Calculated properties

Co(0001) (clean surface), bis(dimethylamino)dimethylsilane adsorbed, supercell area of 0.84 nm² by r2SCAN+rVV10 (remark: crowded by its periodic images) -> shortest distance from the molecule's N to the surface's Co 2.26 Å, maximum fractional increase in the molecule's Si-N bond length upon adsorption 4 %, Bader net charge of the adsorbate -0.03 e
native cobalt oxide, modelled as wurtzite CoO(0001) with 5.7 bridging OH/nm², aniline adsorbed, supercell area of 1.40 nm² by r2SCAN+rVV10 (remark: includes a rearrangement of the surface) -> shortest distance from the molecule's N to the surface's Co 2.07 Å, shortest distance from the molecule's H to the surface's O 1.69 Å, maximum fractional increase in the molecule's N-H bond length upon adsorption 4 %, Bader net charge of the adsorbate 0.07 e